Calculated properties

GGA-PBEsol predicts that hexagonal TaFeGe(10-10) (P-62m, #189) (t_film = 10.7 Å) has an electron work function of 4.26 eV.
r²SCAN predicts that monoclinic Ca3Zn2Ge4(110) (C2/m, #12) (t_film = 11.7 Å) has an electron work function of 3.24 eV.
HSE gives a (110) film of MgZr2Pt (around 12 angstroms thick, outermost magnesium swapped out for cadmium) an electron work function of 3.98 eV.
GGA-PBEsol gives a neutral vacant Ta site (Va_Ta) (site 1 of 2) in a sheet of Ta2W2MoS10 (supercell of 30 atoms) an electron work function of 5.82 eV.
HSE12s gives rhombohedral Au2AgZn4(0001) (R-3m, #166) (t_film = 6.9 Å) (remark: doubtful) an electron work function of 3.98 eV.
HSE gives orthorhombic Rh2Ge(100) (Pnma, #62) (t_film = 10.8 Å) an electron work function of 4.57 eV.
r2SCAN-L predicts that tetragonal Ta2Al(101) (I4/mcm, #140) (t_film = 13.9 Å) has an electron work function of 4.11 eV.
HSE gives monoclinic WMo10(100) (C2/m, #12) (t_film = 14.3 Å) an electron work function of 4.32 eV.
HSE gives a (110) film of Zr3Se (around 8 angstroms thick, outermost zirconium swapped out for titanium) (remark: doubtful) an electron work function of 3.16 eV.
GGA-PBEsol predicts that monoclinic Zr3Se4(001) (C2/m, #12) (t_film = 11.8 Å) has an electron work function of 4.76 eV.
GGA-PBEsol predicts that trigonal HfNb2VN4(11-20) (P3m1, #156) (t_film = 7.4 Å) has an electron work function of 3.85 eV.
optB88-vdW predicts that orthorhombic ZrNbSb(100) (Pnma, #62) (t_film = 3.7 Å) has an electron work function of 3.82 eV.